Calculated properties

At the DD-PBE0 on HSE06 geometries level, the Mg_Ga-Mg_Ga complex in gallium nitride GaN (charge -1, spin 1/2, about Cs symmetry, nucleus: Ga with 4 N at 1.92 to 1.97 Å, 4.53 Å from the atom with the most spin, mean of 2 alike) (remark: the isotropic part lacks core polarization) shows an isotropic hf interaction constant a of ⁶⁹Ga of -13.9 MHz and a ⁶⁹Ga anisotropic hyperfine parameter b (A∥ = a + 2b) of 1.38 MHz.